DFT results

Ti2Ni-type Hf₂Co, r2SCAN structure
functional: PBEsol + Boltzmann transport with a constant mean free path
remark: not checked against measurements
transverse orbital magnetoresistance Δρ/ρ at Bλ = 100 T nm (averaged over three axes): 2.3 %
transverse orbital magnetoresistance Δρ/ρ at Bλ = 1000 T nm (averaged over three axes): 51 %
longitudinal orbital magnetoresistance Δρ/ρ at Bℓ = 100 T nm, averaged over three axes: 0.43 %
longitudinal orbital magnetoresistance Δρ/ρ at Bℓ = 1000 T nm, averaged over three axes: 5.1 %

rhombohedral In₃Te₄ (#166), r2SCAN structure
functional: PBEsol + Boltzmann transport with a constant mean free path
remark: not checked against measurements; without dispersion, so weakly bound layers or chains may lie too far apart
transverse orbital magnetoresistance Δρ/ρ at Bλ = 100 T nm (averaged over three axes): 0.86 %
transverse orbital magnetoresistance Δρ/ρ at Bλ = 1000 T nm (averaged over three axes): 53 %
longitudinal orbital magnetoresistance Δρ/ρ at Bℓ = 100 T nm, averaged over three axes: 0.15 %
longitudinal orbital magnetoresistance Δρ/ρ at Bℓ = 1000 T nm, averaged over three axes: 5.7 %

hexagonal HfBe₅ (#191), r2SCAN structure
functional: PBEsol + Boltzmann transport with a constant mean free path
remark: not checked against measurements
transverse orbital magnetoresistance Δρ/ρ at Bλ = 100 T nm (averaged over three axes): 1.7 %
transverse orbital magnetoresistance Δρ/ρ at Bλ = 1000 T nm (averaged over three axes): 70 %
longitudinal orbital magnetoresistance Δρ/ρ at Bℓ = 100 T nm, averaged over three axes: 0.44 %
longitudinal orbital magnetoresistance Δρ/ρ at Bℓ = 1000 T nm, averaged over three axes: 6.1 %

orthorhombic chromium tetraboride (#71), r2SCAN structure, axes a < b < c
functional: HSE06 + Boltzmann transport with a constant mean free path
remark: not checked against measurements; the lattice has imaginary phonons at 295 K in one or more functionals
transverse orbital magnetoresistance Δρ/ρ at Bλ = 100 T nm (averaged over three axes): 2.6 %
transverse orbital magnetoresistance Δρ/ρ at Bλ = 1000 T nm (averaged over three axes): 83 %
longitudinal orbital magnetoresistance Δρ/ρ at Bℓ = 100 T nm, averaged over three axes: 0.98 %
longitudinal orbital magnetoresistance Δρ/ρ at Bℓ = 1000 T nm, averaged over three axes: 17 %

Y2CuGe6 (Amm2), r2SCAN structure, axes b < a < c
functional: LAK + Boltzmann transport with a constant mean free path
remark: not checked against measurements
transverse orbital magnetoresistance Δρ/ρ at Bλ = 100 T nm (averaged over three axes): 3.0 %
transverse orbital magnetoresistance Δρ/ρ at Bλ = 1000 T nm (averaged over three axes): 80 %
longitudinal orbital magnetoresistance Δρ/ρ at Bℓ = 100 T nm, averaged over three axes: 1.0 %
longitudinal orbital magnetoresistance Δρ/ρ at Bℓ = 1000 T nm, averaged over three axes: 16 %

trigonal SrAl₂Ge₂ (#164), r2SCAN structure
functional: PBEsol + Boltzmann transport with a constant mean free path
remark: not checked against measurements; it has a gap, or nearly one, in some functional, so may be no metal
transverse orbital magnetoresistance Δρ/ρ at Bλ = 100 T nm (averaged over three axes): 2.6 %
transverse orbital magnetoresistance Δρ/ρ at Bλ = 1000 T nm (averaged over three axes): 98 %
longitudinal orbital magnetoresistance Δρ/ρ at Bℓ = 100 T nm, averaged over three axes: 0.86 %
longitudinal orbital magnetoresistance Δρ/ρ at Bℓ = 1000 T nm, averaged over three axes: 16 %

Co4SnSb12 (Im-3), r2SCAN structure
functional: PBEsol + Boltzmann transport with a constant mean free path
remark: not checked against measurements
transverse orbital magnetoresistance Δρ/ρ at Bλ = 100 T nm (averaged over three axes): 4.3 %
transverse orbital magnetoresistance Δρ/ρ at Bλ = 1000 T nm (averaged over three axes): 72 %
longitudinal orbital magnetoresistance Δρ/ρ at Bℓ = 100 T nm, averaged over three axes: 2.0 %
longitudinal orbital magnetoresistance Δρ/ρ at Bℓ = 1000 T nm, averaged over three axes: 20 %

monoclinic Hf₂NiP (#11), r2SCAN structure, axes b < a < c
functional: PBEsol + Boltzmann transport with a constant mean free path
remark: not checked against measurements
transverse orbital magnetoresistance Δρ/ρ at Bλ = 100 T nm (averaged over three axes): 1.5 %
transverse orbital magnetoresistance Δρ/ρ at Bλ = 1000 T nm (averaged over three axes): 43 %
longitudinal orbital magnetoresistance Δρ/ρ at Bℓ = 100 T nm, averaged over three axes: 0.82 %
longitudinal orbital magnetoresistance Δρ/ρ at Bℓ = 1000 T nm, averaged over three axes: 19 %

Ti2P (P-62m), r2SCAN structure
functional: LAK + Boltzmann transport with a constant mean free path
remark: not checked against measurements
transverse orbital magnetoresistance Δρ/ρ at Bλ = 100 T nm (averaged over three axes): 1.8 %
transverse orbital magnetoresistance Δρ/ρ at Bλ = 1000 T nm (averaged over three axes): 52 %
longitudinal orbital magnetoresistance Δρ/ρ at Bℓ = 100 T nm, averaged over three axes: 0.84 %
longitudinal orbital magnetoresistance Δρ/ρ at Bℓ = 1000 T nm, averaged over three axes: 17 %

tetragonal LaAu₂Si₂ (#139), r2SCAN structure
functional: r2SCAN with spin–orbit coupling + Boltzmann transport with a constant mean free path
remark: not checked against measurements
transverse orbital magnetoresistance Δρ/ρ at Bλ = 100 T nm (averaged over three axes): 0.55 %
transverse orbital magnetoresistance Δρ/ρ at Bλ = 1000 T nm (averaged over three axes): 23 %
longitudinal orbital magnetoresistance Δρ/ρ at Bℓ = 100 T nm, averaged over three axes: 0.47 %
longitudinal orbital magnetoresistance Δρ/ρ at Bℓ = 1000 T nm, averaged over three axes: 21 %

L12 ScPt3 (Pm-3m), r2SCAN structure
functional: LAK + Boltzmann transport with a constant mean free path
remark: not checked against measurements
transverse orbital magnetoresistance Δρ/ρ at Bλ = 100 T nm (averaged over three axes): 0.91 %
transverse orbital magnetoresistance Δρ/ρ at Bλ = 1000 T nm (averaged over three axes): 27 %
longitudinal orbital magnetoresistance Δρ/ρ at Bℓ = 100 T nm, averaged over three axes: 0.59 %
longitudinal orbital magnetoresistance Δρ/ρ at Bℓ = 1000 T nm, averaged over three axes: 22 %

cubic lanthanum dihydride, r2SCAN structure
functional: r2SCAN with spin–orbit coupling + Boltzmann transport with a constant mean free path
remark: not checked against measurements
transverse orbital magnetoresistance Δρ/ρ at Bλ = 100 T nm (averaged over three axes): 0.12 %
transverse orbital magnetoresistance Δρ/ρ at Bλ = 1000 T nm (averaged over three axes): 8.8 %
longitudinal orbital magnetoresistance Δρ/ρ at Bℓ = 100 T nm, averaged over three axes: 0.032 %
longitudinal orbital magnetoresistance Δρ/ρ at Bℓ = 1000 T nm, averaged over three axes: 2.3 %

cubic La₄RuCd (#216), r2SCAN structure
functional: r2SCAN + Boltzmann transport with a constant mean free path
remark: not checked against measurements
transverse orbital magnetoresistance Δρ/ρ at Bλ = 100 T nm (averaged over three axes): 6.6 %
transverse orbital magnetoresistance Δρ/ρ at Bλ = 1000 T nm (averaged over three axes): 140 %
longitudinal orbital magnetoresistance Δρ/ρ at Bℓ = 100 T nm, averaged over three axes: 3.3 %
longitudinal orbital magnetoresistance Δρ/ρ at Bℓ = 1000 T nm, averaged over three axes: 36 %

tetragonal BaMg₂Ge₂ (#139), r2SCAN structure
functional: r2SCAN with spin–orbit coupling + Boltzmann transport with a constant mean free path
remark: not checked against measurements
transverse orbital magnetoresistance Δρ/ρ at Bλ = 100 T nm (averaged over three axes): 2.9 %
transverse orbital magnetoresistance Δρ/ρ at Bλ = 1000 T nm (averaged over three axes): 110 %
longitudinal orbital magnetoresistance Δρ/ρ at Bℓ = 100 T nm, averaged over three axes: 0.86 %
longitudinal orbital magnetoresistance Δρ/ρ at Bℓ = 1000 T nm, averaged over three axes: 7.4 %

cubic Pt₃In₇ (#229), r2SCAN structure
functional: r2SCAN + Boltzmann transport with a constant mean free path
remark: not checked against measurements
transverse orbital magnetoresistance Δρ/ρ at Bλ = 100 T nm (averaged over three axes): 4.3 %
transverse orbital magnetoresistance Δρ/ρ at Bλ = 1000 T nm (averaged over three axes): 69 %
longitudinal orbital magnetoresistance Δρ/ρ at Bℓ = 100 T nm, averaged over three axes: 2.7 %
longitudinal orbital magnetoresistance Δρ/ρ at Bℓ = 1000 T nm, averaged over three axes: 39 %

Sr2Pd2Al (Fdd2), r2SCAN structure, axes c < a < b
functional: r2SCAN with spin–orbit coupling + Boltzmann transport with a constant mean free path
remark: not checked against measurements
transverse orbital magnetoresistance Δρ/ρ at Bλ = 100 T nm (averaged over three axes): 3.0 %
transverse orbital magnetoresistance Δρ/ρ at Bλ = 1000 T nm (averaged over three axes): 75 %
longitudinal orbital magnetoresistance Δρ/ρ at Bℓ = 100 T nm, averaged over three axes: 1.1 %
longitudinal orbital magnetoresistance Δρ/ρ at Bℓ = 1000 T nm, averaged over three axes: 18 %

orthorhombic Nb₇B₆C₃ (#65), r2SCAN structure, axes a < c < b
functional: r2SCAN + Boltzmann transport with a constant mean free path
remark: not checked against measurements
transverse orbital magnetoresistance Δρ/ρ at Bλ = 100 T nm (averaged over three axes): 5.8 %
transverse orbital magnetoresistance Δρ/ρ at Bλ = 1000 T nm (averaged over three axes): 120 %
longitudinal orbital magnetoresistance Δρ/ρ at Bℓ = 100 T nm, averaged over three axes: 2.7 %
longitudinal orbital magnetoresistance Δρ/ρ at Bℓ = 1000 T nm, averaged over three axes: 29 %

tetragonal YCuSb₂ (#129), r2SCAN structure
functional: r2SCAN with spin–orbit coupling + Boltzmann transport with a constant mean free path
remark: not checked against measurements
transverse orbital magnetoresistance Δρ/ρ at Bλ = 100 T nm (averaged over three axes): 2.1 %
transverse orbital magnetoresistance Δρ/ρ at Bλ = 1000 T nm (averaged over three axes): 61 %
longitudinal orbital magnetoresistance Δρ/ρ at Bℓ = 100 T nm, averaged over three axes: 1.3 %
longitudinal orbital magnetoresistance Δρ/ρ at Bℓ = 1000 T nm, averaged over three axes: 28 %

Sr2Rh5B4 (Fmmm), r2SCAN structure, axes a < b < c
functional: PBEsol + Boltzmann transport with a constant mean free path
remark: not checked against measurements
transverse orbital magnetoresistance Δρ/ρ at Bλ = 100 T nm (averaged over three axes): 1.6 %
transverse orbital magnetoresistance Δρ/ρ at Bλ = 1000 T nm (averaged over three axes): 42 %
longitudinal orbital magnetoresistance Δρ/ρ at Bℓ = 100 T nm, averaged over three axes: 0.69 %
longitudinal orbital magnetoresistance Δρ/ρ at Bℓ = 1000 T nm, averaged over three axes: 17 %

rhombohedral zirconium monochloride (#166), r2SCAN structure
functional: LAK + Boltzmann transport with a constant mean free path
remark: not checked against measurements; without dispersion, so weakly bound layers or chains may lie too far apart; the lattice has imaginary phonons at 295 K in one or more functionals
transverse orbital magnetoresistance Δρ/ρ at Bλ = 100 T nm (averaged over three axes): 1.5 %
transverse orbital magnetoresistance Δρ/ρ at Bλ = 1000 T nm (averaged over three axes): 83 %
longitudinal orbital magnetoresistance Δρ/ρ at Bℓ = 100 T nm, averaged over three axes: 0.30 %
longitudinal orbital magnetoresistance Δρ/ρ at Bℓ = 1000 T nm, averaged over three axes: 2.2 %

hexagonal YNiP (#194), r2SCAN structure
functional: r2SCAN with spin–orbit coupling + Boltzmann transport with a constant mean free path
remark: not checked against measurements
transverse orbital magnetoresistance Δρ/ρ at Bλ = 100 T nm (averaged over three axes): 1.5 %
transverse orbital magnetoresistance Δρ/ρ at Bλ = 1000 T nm (averaged over three axes): 40 %
longitudinal orbital magnetoresistance Δρ/ρ at Bℓ = 100 T nm, averaged over three axes: 0.097 %
longitudinal orbital magnetoresistance Δρ/ρ at Bℓ = 1000 T nm, averaged over three axes: 2.8 %

tetragonal palladium(II) selenide (#84), r2SCAN structure
functional: PBEsol + Boltzmann transport with a constant mean free path
remark: not checked against measurements; its Fermi surface is small, so slight doping could change this greatly; it has a gap, or nearly one, in some functional, so may be no metal
transverse orbital magnetoresistance Δρ/ρ at Bλ = 100 T nm (averaged over three axes): 1.6 %
transverse orbital magnetoresistance Δρ/ρ at Bλ = 1000 T nm (averaged over three axes): 110 %
longitudinal orbital magnetoresistance Δρ/ρ at Bℓ = 100 T nm, averaged over three axes: 0.17 %
longitudinal orbital magnetoresistance Δρ/ρ at Bℓ = 1000 T nm, averaged over three axes: 3.8 %

Rh3In2S2 (R-3m), r2SCAN structure
functional: HSE06 + Boltzmann transport with a constant mean free path
remark: not checked against measurements
transverse orbital magnetoresistance Δρ/ρ at Bλ = 100 T nm (averaged over three axes): 0.31 %
transverse orbital magnetoresistance Δρ/ρ at Bλ = 1000 T nm (averaged over three axes): 14 %
longitudinal orbital magnetoresistance Δρ/ρ at Bℓ = 100 T nm, averaged over three axes: 0.20 %
longitudinal orbital magnetoresistance Δρ/ρ at Bℓ = 1000 T nm, averaged over three axes: 9.1 %

WAs2 (C2/m), r2SCAN structure, axes b < c < a
functional: LAK + Boltzmann transport with a constant mean free path
remark: not checked against measurements
transverse orbital magnetoresistance Δρ/ρ at Bλ = 100 T nm (averaged over three axes): 1.3 %
transverse orbital magnetoresistance Δρ/ρ at Bλ = 1000 T nm (averaged over three axes): 46 %
longitudinal orbital magnetoresistance Δρ/ρ at Bℓ = 100 T nm, averaged over three axes: 0.70 %
longitudinal orbital magnetoresistance Δρ/ρ at Bℓ = 1000 T nm, averaged over three axes: 21 %

rhombohedral ScRh₃Si₇ (#167), r2SCAN structure
functional: HSE06 + Boltzmann transport with a constant mean free path
remark: not checked against measurements
transverse orbital magnetoresistance Δρ/ρ at Bλ = 100 T nm (averaged over three axes): 1.4 %
transverse orbital magnetoresistance Δρ/ρ at Bλ = 1000 T nm (averaged over three axes): 86 %
longitudinal orbital magnetoresistance Δρ/ρ at Bℓ = 100 T nm, averaged over three axes: 0.49 %
longitudinal orbital magnetoresistance Δρ/ρ at Bℓ = 1000 T nm, averaged over three axes: 15 %

hexagonal rhenium diboride, r2SCAN structure
functional: PBEsol + Boltzmann transport with a constant mean free path
remark: not checked against measurements
transverse orbital magnetoresistance Δρ/ρ at Bλ = 100 T nm (averaged over three axes): 0.15 %
transverse orbital magnetoresistance Δρ/ρ at Bλ = 1000 T nm (averaged over three axes): 7.8 %
longitudinal orbital magnetoresistance Δρ/ρ at Bℓ = 100 T nm, averaged over three axes: 0.064 %
longitudinal orbital magnetoresistance Δρ/ρ at Bℓ = 1000 T nm, averaged over three axes: 3.6 %

marcasite-type cobalt diantimonide, r2SCAN structure, axes c < a < b
functional: r2SCAN + Boltzmann transport with a constant mean free path
remark: not checked against measurements
transverse orbital magnetoresistance Δρ/ρ at Bλ = 100 T nm (averaged over three axes): 0.67 %
transverse orbital magnetoresistance Δρ/ρ at Bλ = 1000 T nm (averaged over three axes): 24 %
longitudinal orbital magnetoresistance Δρ/ρ at Bℓ = 100 T nm, averaged over three axes: 0.20 %
longitudinal orbital magnetoresistance Δρ/ρ at Bℓ = 1000 T nm, averaged over three axes: 11 %

hexagonal SrPd₅ (#191), r2SCAN structure
functional: PBEsol + Boltzmann transport with a constant mean free path
remark: not checked against measurements
transverse orbital magnetoresistance Δρ/ρ at Bλ = 100 T nm (averaged over three axes): 2.2 %
transverse orbital magnetoresistance Δρ/ρ at Bλ = 1000 T nm (averaged over three axes): 47 %
longitudinal orbital magnetoresistance Δρ/ρ at Bℓ = 100 T nm, averaged over three axes: 1.1 %
longitudinal orbital magnetoresistance Δρ/ρ at Bℓ = 1000 T nm, averaged over three axes: 18 %

rhombohedral Li₂BaMg₂Ge₂ (#166), r2SCAN structure
functional: HSE06 + Boltzmann transport with a constant mean free path
remark: not checked against measurements; its Fermi surface is small, so slight doping could change this greatly
transverse orbital magnetoresistance Δρ/ρ at Bλ = 100 T nm (averaged over three axes): 7.8 %
transverse orbital magnetoresistance Δρ/ρ at Bλ = 1000 T nm (averaged over three axes): 300 %
longitudinal orbital magnetoresistance Δρ/ρ at Bℓ = 100 T nm, averaged over three axes: 2.8 %
longitudinal orbital magnetoresistance Δρ/ρ at Bℓ = 1000 T nm, averaged over three axes: 36 %

D022 HfGa₃, r2SCAN structure
functional: r2SCAN with spin–orbit coupling + Boltzmann transport with a constant mean free path
remark: not checked against measurements
transverse orbital magnetoresistance Δρ/ρ at Bλ = 100 T nm (averaged over three axes): 0.58 %
transverse orbital magnetoresistance Δρ/ρ at Bλ = 1000 T nm (averaged over three axes): 25 %
longitudinal orbital magnetoresistance Δρ/ρ at Bℓ = 100 T nm, averaged over three axes: 0.25 %
longitudinal orbital magnetoresistance Δρ/ρ at Bℓ = 1000 T nm, averaged over three axes: 9.6 %

NaBi (P4/mmm), r2SCAN structure
functional: r2SCAN + Boltzmann transport with a constant mean free path
remark: not checked against measurements; without dispersion, so weakly bound layers or chains may lie too far apart; the lattice has imaginary phonons at 295 K in one or more functionals
transverse orbital magnetoresistance Δρ/ρ at Bλ = 100 T nm (averaged over three axes): 1.5 %
transverse orbital magnetoresistance Δρ/ρ at Bλ = 1000 T nm (averaged over three axes): 29 %
longitudinal orbital magnetoresistance Δρ/ρ at Bℓ = 100 T nm, averaged over three axes: 0.38 %
longitudinal orbital magnetoresistance Δρ/ρ at Bℓ = 1000 T nm, averaged over three axes: 6.0 %

cubic Ca₅Pd₆Ge₆ (#229), r2SCAN structure
functional: r2SCAN with spin–orbit coupling + Boltzmann transport with a constant mean free path
remark: not checked against measurements
transverse orbital magnetoresistance Δρ/ρ at Bλ = 100 T nm (averaged over three axes): 2.2 %
transverse orbital magnetoresistance Δρ/ρ at Bλ = 1000 T nm (averaged over three axes): 57 %
longitudinal orbital magnetoresistance Δρ/ρ at Bℓ = 100 T nm, averaged over three axes: 0.97 %
longitudinal orbital magnetoresistance Δρ/ρ at Bℓ = 1000 T nm, averaged over three axes: 12 %